{"compound": "an As vacancy near the interface of Al2O3 on As-terminated GaAs(001)", "system": "3.6 Å into the GaAs from interface 1, the upper As-terminated (001) face of GaAs against Al2O3, at a site bonded to 4 Ga", "method": "TASK", "remark": "one site in one model; the defect moves or rebonds away from this site; not converged with the cell's size; the same calculation in HSE06 missed its lab check", "(-1/-3) charge transition level above the VBM of GaAs [eV]": 0.99}
{"compound": "an As dangling bond (backed by three Ga) with added Cl near the interface of HfO2 on GaAs(110)", "system": "1.1 Å into the GaAs from interface 2, the lower (110) face of GaAs against HfO2", "method": "HISS", "remark": "one site in one model; a lower structure may be missing; the passivant doesn't stay bonded at the defect; the defect moves or rebonds away from this site; its depth differs with its charge; the same calculation in HSE06 missed its lab check", "(-1/-2) charge transition level above the VBM of GaAs [eV]": 0.67}